Calculated properties

Q: What does r²SCAN give for Ni2Si in P4/nmm?
A: The distance between the nearest nickel and silicon atoms is 2.21 Å.

Q: What does r²SCAN give for SrFe4Sn6 in Fmm2?
A: The closest Fe–Fe contact distance is 2.43 Å, the distance between the nearest iron and tin atoms is 2.57 Å and the distance between the nearest strontium and tin atoms is 3.41 Å.

Q: What does r2SCAN+U give for FrPuF6 in R-3, rhombohedral?
A: The distance between the nearest plutonium and fluorine atoms is 2.06 Å and the distance between the nearest francium and fluorine atoms is 3.17 Å.

Q: What does r²SCAN give for SrPd2F8 in C2/m?
A: The distance between the nearest palladium and fluorine atoms is 1.93 Å and the distance between the nearest strontium and fluorine atoms is 2.39 Å.

Q: What does r2SCAN+U give for Na2FeAtO6 in P21/c, monoclinic?
A: The distance between the nearest iron and oxygen atoms is 1.99 Å, the distance between the nearest astatine and oxygen atoms is 2.00 Å and the distance between the nearest sodium and oxygen atoms is 2.32 Å.

Q: What does r²SCAN give for YScPt2Ga2 in P-3m1, trigonal?
A: The distance between the nearest platinum and gallium atoms is 2.54 Å, the distance between the nearest scandium and gallium atoms is 2.91 Å and the distance between the nearest yttrium and platinum atoms is 3.15 Å.

Q: What does r²SCAN give for La2FeRu3 in R-3m, rhombohedral?
A: The distance between the nearest iron and ruthenium atoms is 2.63 Å and the distance between the nearest lanthanum and ruthenium atoms is 3.03 Å.

Q: What does r²SCAN give for ZrCuSi2 in P4/nmm, tetragonal?
A: The distance between the nearest copper and silicon atoms is 2.38 Å, the closest Si–Si contact distance is 2.61 Å and the distance between the nearest zirconium and silicon atoms is 2.76 Å.

Task: estimate the r²SCAN result for Pr2Co12P7 in P-6, hexagonal.
Answer: distance between the nearest cobalt and phosphorus atoms 2.11 Å and distance between the nearest praseodymium and phosphorus atoms 2.89 Å

Task: estimate the r²SCAN result for Ni3SnS4 in C2, monoclinic.
Answer: distance between the nearest nickel and sulfur atoms 2.20 Å and distance between the nearest tin and sulfur atoms 2.48 Å

Q: What does r²SCAN give for Ti2VCo in P4/mmm, tetragonal?
A: The distance between the nearest titanium and cobalt atoms is 2.61 Å and the distance between the nearest titanium and vanadium atoms is 2.71 Å.

Q: What does r²SCAN give for MgZn2-type ThMn2?
A: The closest Mn–Mn contact distance is 2.78 Å and the distance between the nearest thorium and manganese atoms is 3.26 Å.